First-principles data

We ran HSE06 on the (10-10) face of PdPtGe (P6₃mc) (3.5 Å thick) (remark: doubtful) and found that its work function is 4.8 eV.
When the (100) face of ordered ZrIn₀.₅Al₀.₅ (I-4m2) (10.4 Å thick) is calculated with r2SCAN+D3(BJ)-ATM, the work function is 3.8 eV.
We ran PBEsol on the (110) face of Ti₂MoAl (P4/mmm) (13.7 Å thick) and found that its work function is 4.6 eV.
When the (100) face of Ir₄Rh₄Ni (I4/mmm) (8.0 Å thick) is calculated with PBEsol, the work function is 4.8 eV.
We ran LDA on the (100) surface of ZrTaRu (I4mm) (11.1 Å film) and found that its work function is 3.5 eV.
We ran AM05 on the (100) face of PdAuAg₄ (C2/m) (17.0 Å thick) and found that its work function is 4.1 eV.
When a (100) film of Ba₂Ag (~12 Å thick) is calculated with HSE06, the work function is 2.6 eV.
We ran HISS on the (001) face of Ir₅Rh₄ (Immm) (17.1 Å thick) and found that its work function is 5.8 eV.
We ran HSE12 on the (100) face of Sr₃InAlSi₂ (Imm2) (8.5 Å thick) and found that its work function is 3.2 eV.
When a (100) film of K₂PdS₂ (~9 Å thick) is calculated with HSE06, the work function is 2.6 eV.
We ran HSE06 on the (101) face of PdAuIn₄ (P4/mmm) (14.9 Å thick) and found that its work function is 4.0 eV.
When the (100) face of MgYSn₂ (I4/mmm) (9.0 Å thick) is calculated with LDA, the work function is 3.3 eV.
We ran PBEsol on the (001) face of Ti₂Cr₂C₃ (C2/m) (9.6 Å thick) and found that its work function is 4.2 eV.
We ran PBEsol on a neutral Bi-on-S antisite in a sheet of Bi2S2Se (35-atom cell) (remark: doubtful) and found that its work function is 6.0 eV.
When the (110) face of LaTa₂Fe₃ (P4/mmm) (8.6 Å thick) is calculated with HSE06 (remark: doubtful), the work function is 3.5 eV.
We ran optB86b-vdW on a sheet of Ni₅GaSe₂ (I4/mmm) (1-layer slab) and found that its work function is 4.9 eV.
We ran HSE06 on the (110) surface of AmP (Fm-3m) (10.0 Å film) and found that its work function is 3.4 eV.
When the (100) face of AgCu₂Al (Pmmn) (8.6 Å thick) is calculated with PBEsol, the work function is 4.8 eV.
We ran HISS on the (10-10) face of AuBi₂Sb (R-3m) (5.0 Å thick) and found that its work function is 4.0 eV.
We ran HISS on the (10-10) face of HfN (hafnium mononitride) (P6₃/mmc) (10.8 Å thick) and found that its work function is 4.0 eV. Experiment gives HfN (Fm-3m) a work function of 3.7 eV.
When the (010) face of Sc₆Sb₃AsSe₂ (C2/m) (17.7 Å thick) is calculated with vdW-DF-cx, the work function is 3.5 eV.
We ran r2SCAN on a (11-20) film of SrAl₂H₂ (~14 Å thick, outermost H replaced by O) and found that its work function is 3.8 eV.
We ran HSE06 on the (110) face of Ti₅Ni₃ (P4/mmm) (6.3 Å thick) and found that its work function is 3.8 eV.
We ran v2-sregTM on a sheet of Ta₂Te₃ and found that its work function is 4.8 eV.